Simulation summary

| formula | symmetry | method | net spin moment [μB/atom] |
|---|---|---|---|
| Tl4NpSe4 | C2/m | r2SCAN+rVV10 | 0.33 |